Calculated properties

| formula | symmetry | system | method | remark | result |
|---|---|---|---|---|---|
| trigonal Zr4SnS7Se3 | P3m1 | - | PET-OMAD-S+D3(BJ) (machine-learned potential) | - | second-order elastic constant C44 18.47 GPa; Hill-averaged Poisson ratio 0.232 |
| hexagonal Mn3CoRuGe3 | P6322 | - | MACE-MPA-0 (machine-learned potential) | - | second-order elastic constant C44 48.14 GPa; Hill-averaged Poisson ratio 0.298; polycrystalline P-wave velocity 5.264 km/s; vt (polycrystal) 2.824 km/s; Debye temperature ΘD from the average sound velocity 392.1 K |
| rhombohedral Ti4C3Bi | R-3m | - | PET-OMAD-S (machine-learned potential) | - | second-order elastic constant C44 57.05 GPa; Hill-averaged Poisson ratio 0.286; polycrystalline P-wave velocity 6.187 km/s; vt (polycrystal) 3.385 km/s; Debye temperature ΘD from the average sound velocity 482.1 K |
| rhombohedral In2Al5As6Bi | R3m | - | MACE-MPA-0 (machine-learned potential) | - | second-order elastic constant C44 16.61 GPa; Hill-averaged Poisson ratio 0.349; polycrystalline P-wave velocity 4.371 km/s; vt (polycrystal) 2.106 km/s; Debye temperature ΘD from the average sound velocity 238.3 K |
| tetragonal MnNi5In4 | P4/mmm | - | PET-OMat-S (machine-learned potential) | - | second-order elastic constant C44 63.06 GPa; Hill-averaged Poisson ratio 0.345; polycrystalline P-wave velocity 4.367 km/s; vt (polycrystal) 2.125 km/s; Debye temperature ΘD from the average sound velocity 288.8 K |
| hexagonal Dy3Li3Si2Ge | P-62m | - | MACE-MPA-0 (machine-learned potential) | - | second-order elastic constant C44 59.85 GPa; Hill-averaged Poisson ratio 0.192; polycrystalline P-wave velocity 4.471 km/s; vt (polycrystal) 2.761 km/s; Debye temperature ΘD from the average sound velocity 333.5 K |
| tetragonal In4GaN5 | I-4 | - | PET-OMat-S (machine-learned potential) | - | second-order elastic constant C44 90.25 GPa; Hill-averaged Poisson ratio 0.286; Vickers hardness (empirical model) 9.553 GPa; polycrystalline P-wave velocity 5.666 km/s; vt (polycrystal) 3.102 km/s; Debye temperature ΘD from the average sound velocity 416.4 K |
| tetragonal Mn2Pd3Ni5 | P4/mmm | - | MACE-MPA-0 (machine-learned potential) | - | second-order elastic constant C44 108.6 GPa; Hill-averaged Poisson ratio 0.364; polycrystalline P-wave velocity 4.713 km/s; vt (polycrystal) 2.181 km/s; Debye temperature ΘD from the average sound velocity 311.9 K |
| Ti2RuNi2Al5 | P4/mmm | - | PET-OMat-S (machine-learned potential) | - | second-order elastic constant C44 111.5 GPa; Hill-averaged Poisson ratio 0.261; polycrystalline P-wave velocity 6.721 km/s; vt (polycrystal) 3.824 km/s; Debye temperature ΘD from the average sound velocity 524.0 K |
| trigonal HgZn3Se3Te | P3m1 | - | PET-OMat-S (machine-learned potential) | - | second-order elastic constant C44 17.72 GPa; Hill-averaged Poisson ratio 0.319; polycrystalline P-wave velocity 3.485 km/s; vt (polycrystal) 1.795 km/s; Debye temperature ΘD from the average sound velocity 200.3 K |
| tetragonal Np2Pt2Tl | P4/mbm | - | MACE-MPA-0 (machine-learned potential) | not the ground state | second-order elastic constant C44 35.66 GPa; Hill-averaged Poisson ratio 0.363; polycrystalline P-wave velocity 3.066 km/s; vt (polycrystal) 1.423 km/s; Debye temperature ΘD from the average sound velocity 168.3 K |
| tetragonal Na2I3BrF2 | I4mm | - | r²SCAN | - | second-order elastic constant C44 5.70 GPa |
| rhombohedral Fe2Sb3 | R-3c | - | PBEsol | - | second-order elastic constant C44 98.06 GPa; Hill-averaged Poisson ratio 0.331; polycrystalline P-wave velocity 4.590 km/s; vt (polycrystal) 2.306 km/s; Debye temperature ΘD from the average sound velocity 289.9 K |
| MgAu2CoC | P4/mmm | on the lattice of MgRh2CoC | SevenNet-l3i5 (machine-learned potential) | - | second-order elastic constant C44 46.44 GPa; Hill-averaged Poisson ratio 0.410; polycrystalline P-wave velocity 5.965 km/s; vt (polycrystal) 2.332 km/s; Debye temperature ΘD from the average sound velocity 337.5 K |
| trigonal Cs2CeI6 | P-3m1 | - | PET-OMat-S (machine-learned potential) | - | second-order elastic constant C44 2.51 GPa; Hill-averaged Poisson ratio 0.265; polycrystalline P-wave velocity 1.640 km/s; vt (polycrystal) 0.928 km/s; Debye temperature ΘD from the average sound velocity 83.17 K |
| trigonal TiSn2O6 | P-31m | lattice parameters set to ZrSn2O6 values | MACE-MPA-0 (machine-learned potential) | - | second-order elastic constant C44 95.76 GPa; Hill-averaged Poisson ratio 0.236; polycrystalline P-wave velocity 6.417 km/s; vt (polycrystal) 3.769 km/s; Debye temperature ΘD from the average sound velocity 533.1 K |
| Fe2Rh4InGa | P4/mmm | - | SevenNet-l3i5 (machine-learned potential) | - | second-order elastic constant C44 63.46 GPa; Hill-averaged Poisson ratio 0.384; polycrystalline P-wave velocity 4.831 km/s; vt (polycrystal) 2.100 km/s; Debye temperature ΘD from the average sound velocity 288.6 K |
| tetragonal Ta2Ga | I4/mmm | lattice parameters set to Ta2Cd values | PBEsol | - | second-order elastic constant C44 79.18 GPa |
| rhombohedral ZnInPTe | R3m | - | MACE-MPA-0+D3(BJ) (machine-learned potential) | - | second-order elastic constant C44 17.03 GPa; Hill-averaged Poisson ratio 0.344; polycrystalline P-wave velocity 4.186 km/s; vt (polycrystal) 2.042 km/s; Debye temperature ΘD from the average sound velocity 227.7 K |
| KNaZnCdBiSb | P3m1 | - | PET-OMAD-S (machine-learned potential) | - | second-order elastic constant C44 12.29 GPa; Hill-averaged Poisson ratio 0.268; polycrystalline P-wave velocity 2.707 km/s; vt (polycrystal) 1.524 km/s; Debye temperature ΘD from the average sound velocity 164.2 K |
| MgScAg2 | P4/mmm | - | PET-OMat-S (machine-learned potential) | - | second-order elastic constant C44 37.94 GPa; Hill-averaged Poisson ratio 0.329; polycrystalline P-wave velocity 4.064 km/s; vt (polycrystal) 2.051 km/s; Debye temperature ΘD from the average sound velocity 254.0 K |
| rhombohedral Cd4SnSe5 | R-3m | - | MACE-MPA-0 (machine-learned potential) | - | second-order elastic constant C44 23.89 GPa; Hill-averaged Poisson ratio 0.321; polycrystalline P-wave velocity 3.577 km/s; vt (polycrystal) 1.836 km/s; Debye temperature ΘD from the average sound velocity 210.9 K |
| tetragonal Nb4MoGe3 | I4/mcm | - | PET-MAD-S 1.6 (machine-learned potential) | - | second-order elastic constant C44 74.03 GPa; Hill-averaged Poisson ratio 0.271; polycrystalline P-wave velocity 5.858 km/s; vt (polycrystal) 3.285 km/s; Debye temperature ΘD from the average sound velocity 428.9 K |
| tetragonal CoRuNi2Cu8 | I4/mmm | - | MACE-MPA-0 (machine-learned potential) | - | second-order elastic constant C44 95.21 GPa; Hill-averaged Poisson ratio 0.332 |